Calculated properties

We ran r2SCAN on Ge diffusion along the Σ7 (21-30)[0001] symmetric tilt grain boundary in hcp Ru (remark: this method missed its lab check; may depend on the cell's width) and found that its activation energy in the easiest direction minus the bulk value is -2.18 eV and its Qgb,min − Q_bulk + E_seg is -3.40 eV.